Simulation summary

GaAl4P2As3 (R3m) (+5.4% shear strain between [11-20] and [0001]) was studied in revPBE0, where its calculated direct band gap equals 3.134 eV.
CdHg4Te5 (I-4) was studied in HSE, where its calculated direct band gap equals 0.203 eV. Experiment gives Hg0.8Cd0.2Te (alloy, F-43m) a band gap of 0.16 eV (298 K, optical absorption).